DFT (r2SCAN) gives a neutral vacant zinc site (site 3 of 3) in MgPd6Zn5 (Cmmm, No. 65) (36-atom cell) a N(E) within ~0.4 eV of EF of 0.227 states/eV per atom.
hybrid DFT (HSE06) predicts that Sc3CP (Cmcm, No. 63) (remark: doubtful: the average over energy may be far from the value at the Fermi level itself, and can even change the other way) has a N(E) within ~0.4 eV of EF of 0.504 states/eV per atom.
DFT (r2SCAN) predicts that Zn substituting for Ni in MoNiCu2 (P4mm) (1 in 8) has a N(E) within ~0.4 eV of EF of 0.603 states/eV per atom.
optB88-vdW gives W8Ge2GaSi13 (Cm) (middle pair) a N(E) within ~0.4 eV of EF of 0.205 states/eV per atom.
DFT (r2SCAN) gives NpFe2Si2 (I4/mmm, No. 139) a N(E) within ~0.4 eV of EF of 0.817 states/eV per atom, a spin polarization near EF of 40.08 % and a highest spin moment of any atom of 3.628 Bohr magnetons.
r²SCAN+SOC gives LaY2Ir7Cu2 (C2/m, No. 12) a N(E) within ~0.4 eV of EF of 0.689 states/eV per atom.
DFT (r2SCAN) gives Ag2CuZn3 (Cmmm, No. 65) a N(E) within ~0.4 eV of EF of 0.231 states/eV per atom.
BEEF-vdW predicts that lithium replacing nickel in tetragonal spinel nickel chromite (1 in 4) has a N(E) within ~0.4 eV of EF of 0.828 states/eV per atom, a spin polarization near EF of 23.69 %, a cell spin magnetic moment of 24.75 Bohr magnetons and a highest spin moment of any atom of 2.635 Bohr magnetons.
r²SCAN+SOC gives In8N5As3 (P3m1) a N(E) within ~0.4 eV of EF of 0.084 states/eV per atom.
DFT-PBEsol gives a neutral zirconium-on-palladium antisite in Zr2NbPd (P4/mmm, No. 123) (32-atom cell) a N(E) within ~0.4 eV of EF of 0.979 states/eV per atom.
DFT (r2SCAN) gives a neutral vacant mercury site in Pd5HgSe (P4/mmm, No. 123) (28-atom cell) a N(E) within ~0.4 eV of EF of 0.436 states/eV per atom.
DFT (r2SCAN) gives lead replacing magnesium in MgLa2InN (P4/mmm, No. 123) (1 in 6) a N(E) within ~0.4 eV of EF of 0.347 states/eV per atom.
PBEsol+SOC gives UCo5Si3 (P4/mmm, No. 123) (remark: doubtful) a N(E) within ~0.4 eV of EF of 1.544 states/eV per atom, a highest spin moment of any atom of 1.100 Bohr magnetons and a magnitude of the largest atomic orbital magnetic moment of 0.096 Bohr magnetons.
WC predicts that RhPtSi (F-43m, No. 216) has a N(E) within ~0.4 eV of EF of 0.343 states/eV per atom.
DFT (r2SCAN) gives germanium replacing gallium (next to 8 Ga, 2 La and 2 Sc) in LaScGa6 (P4/mmm, No. 123) (1 in 24) a N(E) within ~0.4 eV of EF of 0.413 states/eV per atom.
DFT (r2SCAN) gives Ti substituting for Sc (6-fold site) in Sc5InAl2 (I4/mcm) (1 in 20) a N(E) within ~0.4 eV of EF of 0.920 states/eV per atom.
DFT-PBEsol predicts that La4Co2Zn3 (P2/m, No. 10) has a N(E) within ~0.4 eV of EF of 0.880 states/eV per atom.
DFT-PBEsol predicts that Ni3Fe2Co (P1, No. 1) has a N(E) within ~0.4 eV of EF of 1.063 states/eV per atom, a spin polarization near EF of -51.09 % and a highest spin moment of any atom of 2.572 Bohr magnetons.
optPBE-vdW gives a neutral Ga vacancy in CaYIr2Ga (C2) (35-atom cell) a N(E) within ~0.4 eV of EF of 0.481 states/eV per atom.
vdW-DF2 predicts that a neutral interstitial hydrogen atom in Mg4Pt2Ag (R-3m, No. 166) (28-atom cell) has a N(E) within ~0.4 eV of EF of 0.318 states/eV per atom.
DFT (LDA) gives a neutral vacant sulfur site (site 5 of 6) in TiSn3S6Te2 (P3m1, No. 156) (36-atom cell) a N(E) within ~0.4 eV of EF of 0.283 states/eV per atom.
optB86b-vdW gives SrRh6As4 (P-6m2, No. 187) a N(E) within ~0.4 eV of EF of 0.483 states/eV per atom.
mBEEF gives BaLaSi2 (P2_1/m, No. 11) a N(E) within ~0.4 eV of EF of 0.649 states/eV per atom.
optB86b-vdW gives thallium replacing indium in Ti4InN2S (P-6m2, No. 187) (1 in 4) a N(E) within ~0.4 eV of EF of 0.510 states/eV per atom.
MS-B86bl gives Pd substituting for Ni in NiAlGe (F-43m) (1 in 8) a N(E) within ~0.4 eV of EF of 0.317 states/eV per atom.
DFT (r2SCAN) gives CrMo5Ge2 (P-4m2) a N(E) within ~0.4 eV of EF of 0.545 states/eV per atom and a mixing energy relative to Cr3Ge and Mo3Ge in the Pm-3n structure of 33.1 meV atom⁻¹.
DFT (r2SCAN) predicts that mercury replacing aluminum (11-fold site) in Cu2Al3 (P-3m1, No. 164) (1 in 18) has a N(E) within ~0.4 eV of EF of 0.241 states/eV per atom.
DFT (r2SCAN) predicts that cadmium replacing palladium in Zr2PdAu3 (P4mm, No. 99) (1 in 4) has a N(E) within ~0.4 eV of EF of 0.461 states/eV per atom.
HSE12 predicts that a neutral Au-on-Ag antisite (next to 7 Ag, 2 Au and 2 Sn) in Au3Ag7Sn (P3m1) (33-atom cell) has a N(E) within ~0.4 eV of EF of 0.225 states/eV per atom.
DFT (LDA) predicts that a neutral rhodium-on-hafnium antisite in Hf3Rh2Al3 (P-62m, No. 189) (24-atom cell) has a N(E) within ~0.4 eV of EF of 0.546 states/eV per atom.
r²SCAN+D3(BJ) gives a neutral Ti vacancy (site 3 of 3) in TiCu2Al (P4mm) (48-atom cell) a N(E) within ~0.4 eV of EF of 0.521 states/eV per atom.
DFT (r2SCAN) predicts that a neutral Pt-on-Zn antisite in PtZn2Al (P63/mmc) (32-atom cell) has a N(E) within ~0.4 eV of EF of 0.241 states/eV per atom.